First-principles data

Calculations on a neutral vacancy on the Ga sublattice (V_Ga) (site 6 of 6) in AlGa6AsSb6 in R3m (42-atom cell, from the pure elements) with r2SCAN yield a formation energy of 2.71 eV.
With rVV10, we obtain for a neutral vacancy on the Mo sublattice (V_Mo) in molybdenum tribromide in Pmmn (32-atom cell, Br-rich) a formation energy of -2.09 eV.
Calculations on a neutral Cr-on-Nb antisite in CrNbCN in R3m (28-atom cell, from the pure elements) with PBEsol (remark: doubtful) yield a formation energy of 1.72 eV.
With r2SCAN, we obtain for a neutral vacancy on the Ge sublattice (V_Ge) (site 2 of 2) in hafnium germanide Hf2Ge in P-62m (27-atom cell, Ge-rich) a formation energy of 4.13 eV.
With PBEsol, we obtain for a neutral Ba interstitial (Ba_i) in FeCaSrBaO6 in F-43m (30-atom cell, from the pure elements) a formation energy of -0.29 eV.
With MACE-MPA-0 (machine-learned potential), we obtain for a neutral vacancy on the S sublattice (V_S) (site 1 of 2) in Mg3S2Se in Cc (72-atom cell, from the pure elements) a formation energy of 4.60 eV.
Calculations on a neutral vacancy on the Zr sublattice (V_Zr) (site 1 of 2) in zirconium molybdenum ruthenium silicide Zr3MoRu2Si3 in Cm (27-atom cell, from the pure elements) with HSE06 (remark: doubtful: it includes the strain energy of another functional's geometry) yield a formation energy of 5.39 eV.
With PBEsol, we obtain for a neutral vacancy on the Pb sublattice (V_Pb) (site 2 of 4) in Pb6SeTe5 in Pmmm (24-atom cell, from the pure elements) a formation energy of 2.04 eV.